First-principles data

LiCa5CoPd3N2 (space group Pmm2), double counting: fixed, bands: pbesol, kelvin: 600 by PBEsol+DMFT at 600 K with a fixed double counting -> magnetic-ion PDOS normalized to the total DOS at the poorer DMFT gap edge (0 when the gap is absent or determined by a wide band) 0.00 %
cubic In2Tc2O7 (space group Fd-3m, no. 227), double counting: following, bands: r2scan, kelvin: 600 by r²SCAN+DMFT at 600 K -> magnetic-ion PDOS normalized to the total DOS at the poorer DMFT gap edge (0 when the gap is absent or determined by a wide band) 59 %
hexagonal FeOs4AlB2 (space group P-6m2, no. 187) by r2SCAN meta-GGA -> total magnetic moment per atom 0.0 Bohr magnetons per atom
Ca4AuSb3 (space group C2/c) by r2SCAN meta-GGA -> theoretical density 4.63 g cm⁻³, decomposition energy (negative if stable) 50 meV per atom, cohesive energy (E_coh) 3.49 eV/atom
monoclinic Cu3HfO5 (space group P21/c, no. 14) by r2SCAN meta-GGA -> maximum on-site magnetic moment 0.59 μB, Js 0.00 T, energy of the lowest non-ferromagnetic order relative to the ferromagnetic state -76 meV per magnetic atom
cubic Ag2PdAl (space group F-43m, no. 216) by r2SCAN meta-GGA -> volume per atom 16 Å³/atom
tetragonal Ta5Re2Os8Al5(132) (space group I4/m, no. 87) by r2SCAN meta-GGA -> WF 4.8 eV
SrO2 (space group C2/c) by r2SCAN meta-GGA -> total magnetic moment per atom 0.0 Bohr magnetons per atom
Ti4MnBi2 (space group I4/mcm), u: 7.0, double counting: fixed, bands: r2scan, kelvin: 600 by r²SCAN+DMFT at 600 K with U = 7 eV and a fixed double counting -> magnetic-ion PDOS normalized to the total DOS at the poorer DMFT gap edge (0 when the gap is absent or determined by a wide band) 0.00 %
cubic CoAs2 (space group Pa-3, no. 205) by r2SCAN meta-GGA -> total magnetic moment per atom 0.0 Bohr magnetons per atom
tetragonal Sr2N2S (space group I41/amd, no. 141) by r2SCAN meta-GGA -> bulk modulus B 59 GPa
monoclinic ZnFeAl2Te6 (space group P2, no. 3) by r²SCAN+rVV10 -> theoretical density 5.40 g cm⁻³, decomposition energy (negative if stable) 48 meV per atom, D(EF) 0.14 per eV per atom
tetragonal ordered Hg0.75Zn0.25Te (space group I-42m, no. 121) by r²SCAN+rVV10 -> total magnetic moment per atom 0.0 Bohr magnetons per atom
tetragonal Mn3WN4 (space group I-42m, no. 121) by r2SCAN meta-GGA -> maximum on-site magnetic moment 3.67 μB, Js 0.00 T, energy of the lowest non-ferromagnetic order relative to the ferromagnetic state -368.9 meV per magnetic atom
orthorhombic Na4CuO3 (space group Immm, no. 71) by HSE06 hybrid DFT -> maximum on-site magnetic moment 0.65 μB, Js 0.00 T
triclinic Ti2SiS5 (space group P-1, no. 2) by r²SCAN+rVV10 -> volume per atom 20 Å³/atom
Sr3Ni8B8 (space group C2/m) by r2SCAN meta-GGA -> enthalpy of formation -0.3 eV/atom
rhombohedral Zr4C3N (space group R-3m, no. 166) by r2SCAN meta-GGA -> volume per atom 13 Å³/atom
tetragonal Ba3Fe4Zn2As4P2 (space group I4mm, no. 107) by r2SCAN meta-GGA -> volume per atom 21 Å³/atom
LiPd2Al (space group I4/mmm) by r2SCAN meta-GGA -> energy released on N2 uptake 2.58 eV per molecule, relative mass taken up as N2 in the first step 1.9 %
cubic Nb4Ni2C (space group Fd-3m, no. 227) by r2SCAN meta-GGA -> bulk modulus B 220 GPa
triclinic Sr4Sn5W2O12 (space group P1, no. 1), no spin by r2SCAN meta-GGA -> enthalpy of formation -2.2 eV/atom
tetragonal TiMoCo2Ge2(112) (space group P-4m2, no. 115), no spin by r²SCAN+rVV10 -> γ_surf 2.8 J/m2
monoclinic Sc2Fe2CoRu (space group C2/m, no. 12) by r2SCAN meta-GGA -> volume per atom 15 Å³/atom
orthorhombic GeSbAsSe5 (space group Pnma, no. 62) by r²SCAN+rVV10 -> volume per atom 27 Å³/atom
orthorhombic Fe4O5 (space group Cmcm, no. 63) by r²SCAN+U -> shear modulus 65 GPa, Young modulus 176 GPa
orthorhombic Mg2CdSeS2 (space group Cmc21, no. 36) by r²SCAN+rVV10 -> calculated electronic band gap 2.9 eV
triclinic GeSe2S (space group P-1, no. 2) by r2SCAN meta-GGA -> theoretical density 3.78 g cm⁻³, decomposition energy (negative if stable) 68 meV per atom, cohesive energy (E_coh) 3.17 eV/atom
monoclinic Li6SrLa4V8O24 (space group P2, no. 3) by r2SCAN meta-GGA -> total magnetic moment per atom 0.0 Bohr magnetons per atom
trigonal Y3VAl12C12(0001) (space group P-3m1, no. 164) by r2SCAN meta-GGA -> WF 2.3 eV
ZnGa2TiO6 (space group Pna21) by r2SCAN meta-GGA -> calculated direct gap Eg^dir 3.71 eV
Ba3La2Sb4 (space group Pnma) by r2SCAN meta-GGA -> theoretical density 5.71 g cm⁻³, decomposition energy (negative if stable) 42 meV per atom, cohesive energy (E_coh) 4.07 eV/atom